First-principles data

## CeNi (Cmcm), +1% uniaxial strain along [010]
MGGAC results
density of states within about 0.2 eV of the Fermi level: 2.022 states/eV per atom
mean Fermi velocity: 1.686 10⁵ m/s

## orthorhombic Ta₆V₂Pt (Immm, no. 71)
DFT (PBEsol) results
elastic Debye temperature: 293.1 K

## Fe2CoGe (P4/mmm)
MACE-MPA-0 (machine-learned potential) results
elastic constant C44: 112.4 GPa
Poisson's ratio (Hill average): 0.377

## tetragonal CoAg₇ (I4/mmm, no. 139)
DFT (r2SCAN) results
energy of formation: 0.14 eV/atom